First-principles data

1. V_O with 2 added F near the a-HfO2/a-InGaZn4O7 interface, at a depth of 6.7 Å in amorphous InGaZn4O7 from interface 1: HSE06 (remark: one site in one model; shallow levels aren't counted; a nearby site is lower; a lower state of another sort isn't counted) most stable charge state over the full EF range of the a-InGaZn4O7 bandgap 0.00 e
2. Al-site Ga near the a-Al2O3/a-InGaZn4O7 interface, d = 2.0 Å from interface 1 into a-Al2O3, local coordination 4 × O: TASK (remark: one site in one model; shallow levels aren't counted) most stable charge state over the full EF range of the a-InGaZn4O7 bandgap 0.00 e